{"formula": "SnGeSi₆", "sg": "Cm", "xc": "MACE-MPA-0 (machine-learned potential)", "atomic volume [Å³/atom]": 22.5}
{"formula": "BaSr₂Ca₂O₅", "sg": "C2/m", "xc": "r²SCAN", "atomic volume [Å³/atom]": 16.6}
{"formula": "Sr2AuAs", "sg": "R-3m", "xc": "PBEsol", "atomic volume [Å³/atom]": 30.9}
{"formula": "Pt₅Pd", "sg": "Cmmm", "xc": "r²SCAN", "atomic volume [Å³/atom]": 15.2}
{"formula": "AgTi₂As₃", "sg": "P4̄m2", "xc": "LDA", "atomic volume [Å³/atom]": 16.4}
{"formula": "GaAlNAs", "sg": "R3m", "xc": "PET-OMAD-S (machine-learned potential)", "atomic volume [Å³/atom]": 16.3}
{"formula": "In₂Ga₂AlSb₅", "sg": "R3m", "xc": "rev-vdW-DF2", "atomic volume [Å³/atom]": 32.0}
{"formula": "Nb2GaC MAX phase", "sg": "P63/mmc", "case": "+1.5% biaxial strain in the (0001) plane", "xc": "r2SCAN+D3(BJ)-ATM+SOC", "atomic volume [Å³/atom]": 14.5}